With TASK, we obtain for C20H14S2 [P2_1/c, No. 14] (at 3 GPa) a conduction-band effective mass of 1.95 mₑ.